Q: What does r2SCAN meta-GGA give for NaCl-type indium monoarsenide?
A: The density of states within about 0.4 eV of the Fermi level is 0.496 states/eV per atom, the shear modulus (Hill average) is 32.90 GPa, the Young's modulus (Hill average) is 85.66 GPa, the elastic constant C11 is 148.6 GPa, the elastic constant C12 is 33.65 GPa and the elastic constant C44 is 22.24 GPa.
Experiment gives InAs (F-43m) a shear modulus of 30.5 GPa (isotropic average) and a Young's modulus of 74 GPa.

Q: What does SOGGA give for CoNiCuSn (Amm2) (superlattice with 1/1 periodicity)?
A: The density of states within about 0.4 eV of the Fermi level is 0.909 states/eV per atom, the spin polarisation near the Fermi level is -6.61 % and the largest spin moment on one atom is 0.423 μB.

Q: What does SCAN give for Cr₄CoRh (F-43m) (superlattice with 1/1 periodicity)?
A: The density of states within about 0.4 eV of the Fermi level is 0.886 states/eV per atom.

Q: What does TASK give for zeta-Nb₄C₃?
A: The density of states within about 0.4 eV of the Fermi level is 0.293 states/eV per atom.

Task: estimate the vdW-DF3-opt1 result for V₂CoNiSi₂ (P-3m1) (superlattice with 2/2 periodicity).
Answer: density of states within about 0.4 eV of the Fermi level 0.967 states/eV per atom

Task: estimate the r2SCAN meta-GGA result for MnAsTe₂ (R-3m) (superlattice with 4/4 periodicity).
Answer: density of states within about 0.4 eV of the Fermi level 0.377 states/eV per atom, spin polarisation near the Fermi level 19.85 % and largest spin moment on one atom 4.327 μB

Task: estimate the DFT (PBEsol) result for WPt₂Co (Ama2).
Answer: density of states within about 0.4 eV of the Fermi level 0.805 states/eV per atom, spin polarisation near the Fermi level -17.41 % and largest spin moment on one atom 0.672 μB

Q: What does TPSS give for NbMoB4 (P6/mmm) (1 + 1 superlattice)?
A: The density of states within about 0.4 eV of the Fermi level is 0.403 states/eV per atom.

Q: What does DFT-LDA give for A15 Nb₃Pt?
A: The density of states within about 0.4 eV of the Fermi level is 1.117 states/eV per atom.

Q: What does r2SCAN meta-GGA give for Zr₄CoRh (P4/nmm) (superlattice with 2/2 periodicity)?
A: The density of states within about 0.4 eV of the Fermi level is 0.820 states/eV per atom, the spin polarisation near the Fermi level is -2.02 % and the largest spin moment on one atom is 1.572 μB.

Q: What does optB88-vdW give for Cu₃AsS₄ (P-43m)?
A: The density of states within about 0.4 eV of the Fermi level is 0.378 states/eV per atom.

Q: What does DFT (PBEsol) give for Rb₂InCuCl₆ (Fm-3m)?
A: The density of states within about 0.4 eV of the Fermi level is 0.224 states/eV per atom.